First-principles data

Ca2TiPt3Si4 (P-4m2) by HSE03 -> density of states N(E) averaged over approximately E_F ± 0.4 eV 0.399 states/eV per atom
BaMnPtO6 (P312), neutral Pt-on-Mn antisite, 54-atom cell by HISS -> theoretical largest gap near E_F 1.064 eV, theoretical ε(lowest unoccupied) − ε(highest occupied) 1.064 eV, net magnetic moment of the simulation cell (spin only) 3 μB, maximum local spin moment 2.735 μB
Al2B3N6Sc (Cm) by MACE-MPA-0+D3(BJ) (machine-learned potential) -> modulus of rigidity (Hill average) 82.23 GPa, VRH-averaged elastic modulus E 219.5 GPa, Poisson's ratio ν_H in the Hill approximation 0.335
PdSi2Y3Zn3 (P31m), neutral Pd self-interstitial, supercell of 27 atoms by r2SCAN -> density of states N(E) averaged over approximately E_F ± 0.4 eV 0.390 states/eV per atom
Co4Ge4Zr3 (C2/m) by r2SCAN -> density of states N(E) averaged over approximately E_F ± 0.4 eV 0.685 states/eV per atom
Cd7STe6 (R3m), neutral vacancy on the Te sublattice (site 6 of 6), 42-atom supercell, referenced to the pure elements by r2SCAN -> formation enthalpy 2.74 eV
Au4Ga3La2Sb (P-4m2), As on the Sb site, 1 out of 4 by r2SCAN+D3(BJ) -> density of states N(E) averaged over approximately E_F ± 0.4 eV 0.457 states/eV per atom
As2BaLi4 (10-11) surface (R-3m), film 11.4 angstroms in thickness by LAK (remark: doubtful: it includes the strain energy of another functional's geometry) -> E_surf 0.47 J m⁻²